Calculated properties

Within CCSD(T)//ωB97X-D3(BJ), the formation of the loosely bound complex CH2FCH⁻ and a free F atom by DEA to CH2FCHF in the gas phase (parent molecule: 1,2-difluoroethyl radical) (remark: not checked against measurements) is found to have a thermochemical reaction threshold ΔE(0 K) of 3.07 eV.

the gas-phase dissociative ionization e⁻ + C2F5 → C2F4 + F⁺ + 2 e⁻ (parent molecule: pentafluoroethyl radical) was studied in B2GP-PLYP-D3(BJ)//ωB97X-D3(BJ) (remark: not checked against measurements), where its thermochemical reaction threshold ΔE(0 K) equals 20.48 eV.

the gas-phase dissociative ionization e⁻ + nPrOH → C2H5⁺ + CH2OH + 2 e⁻ (parent molecule: 1-propanol) was studied in B2GP-PLYP-D3(BJ)//ωB97X-D3(BJ) (remark: this method's mean absolute error is over its lab check's limit), where its thermochemical reaction threshold ΔE(0 K) equals 11.61 eV.

gas-phase negative ion formation via e⁻ + IrClBr2 → IrBr2 + Cl⁻ was studied in ωB97M-V//ωB97X-D3(BJ) (remark: not checked against measurements), where its thermochemical reaction threshold ΔE(0 K) equals -1.17 eV.

Within r2SCAN-D4//ωB97X-D3(BJ), the gas-phase dissociative electron attachment e⁻ + VMe2 → VMe + CH3⁻ (remark: not checked against measurements) is found to have a thermochemical reaction threshold ΔE(0 K) of 2.41 eV.

Within PBE0-D3(BJ)//ωB97X-D3(BJ), the gas-phase dissociative electron attachment e⁻ + SiMe(NCO) → SiMe + NCO⁻ (remark: not checked against measurements) is found to have a thermochemical reaction threshold ΔE(0 K) of 1.34 eV.

Within ωB97M-V//ωB97X-D3(BJ), the gas-phase dissociative electron attachment e⁻ + n-C3F7 → C3F6 + F⁻ (parent molecule: heptafluoropropyl radical) (remark: not checked against measurements) is found to have a thermochemical reaction threshold ΔE(0 K) of -0.83 eV.

Within ωB97M-V//ωB97X-D3(BJ), the gas-phase ion-pair formation e⁻ + ZnCpMe → ZnCp⁺ + CH3⁻ + e⁻ (remark: not checked against measurements) is found to have a thermochemical reaction threshold ΔE(0 K) of 10.50 eV.

Within r2SCAN-D4//ωB97X-D3(BJ), the gas-phase DEA reaction e⁻ + SiF → Si⁻ + F (remark: not checked against measurements) is found to have a thermochemical reaction threshold ΔE(0 K) of 4.52 eV.

the gas-phase DEA reaction CHClBr + e⁻ → CClBr⁻ + H was studied in CCSD(T)//ωB97X-D3(BJ) (remark: not checked against measurements), where its thermochemical reaction threshold ΔE(0 K) equals 1.88 eV.

the gas-phase dissociative ionization e⁻ + SiEt(NMe2) → SiEt + NMe2⁺ + 2 e⁻ was studied in B2GP-PLYP-D3(BJ)//ωB97X-D3(BJ) (remark: not checked against measurements; a ground state's spin is unsure; the ion is taken intact, though it has a lower isomer), where its thermochemical reaction threshold ΔE(0 K) equals 12.80 eV.

Within B2GP-PLYP-D3(BJ)//ωB97X-D3(BJ), the gas-phase dissociative electron attachment e⁻ + MoCl2(PMe3)2 → MoCl2(PMe3)⁻ + PMe3 (remark: not checked against measurements; a ground state's spin is unsure) is found to have a thermochemical reaction threshold ΔE(0 K) of 0.82 eV.

Within CCSD(T)//ωB97X-D3(BJ), the gas-phase EI fragmentation SiHI + e⁻ → [SiI]⁺ + H + 2e⁻ (remark: not checked against measurements) is found to have a thermochemical reaction threshold ΔE(0 K) of 10.22 eV.

Within ωB97M-V//ωB97X-D3(BJ), the process e⁻ + AlH2(SiH3) → AlH2 + SiH3⁻ (dissociative attachment, gas phase) (remark: not checked against measurements) is found to have a thermochemical reaction threshold ΔE(0 K) of 1.57 eV.

the gas-phase DEA reaction CF2BrI + e⁻ → CFBrI⁻ + F was studied in B2GP-PLYP-D3(BJ)//ωB97X-D3(BJ) (remark: not checked against measurements), where its thermochemical reaction threshold ΔE(0 K) equals 2.33 eV.

Within CCSD(T)//ωB97X-D3(BJ), the gas-phase dissociative ionization e⁻ + SiH2(iPr) → SiH(iPr) + H⁺ + 2 e⁻ (remark: not checked against measurements) is found to have a thermochemical reaction threshold ΔE(0 K) of 16.48 eV.